| Compound | Symmetry | Functional | Real part of the dielectric constant at a wavelength of 633 nm | ε″(633 nm) |
|---|---|---|---|---|
| Ga4Au2Hf3 | C2/m, monoclinic | r2SCAN meta-GGA | 4.3 | 22 |
| BiRh2Mg | P4/mmm, tetragonal | r2SCAN meta-GGA | 3.0 | 20 |